{"formula": "P adatom on Rh(110)", "xc": "PBEsol", "distance to the nearest Rh atom (at the easiest hop's saddle) [Å]": 2.20, "height above the clean surface's outermost atom (at the easiest hop's saddle) [Å]": 0.85, "Bader charge (at the easiest hop's saddle) [e]": 0.12, "magnitude of its Hirshfeld spin moment (at the easiest hop's saddle) [μB]": 0.00}